DFT results

At the r²SCAN level, Cu7Al (Fm-3m) shows a bulk elastic modulus of 156 GPa. According to r²SCAN, ThCu₂Na₂Te₄ (C2/m) has an average volume per atom of 28 Å³/atom.